DFT results

HLE17 gives CuPtPTe2 [Cmc2_1] a density of states within about 0.2 eV of the Fermi level of 0.247 states/eV per atom.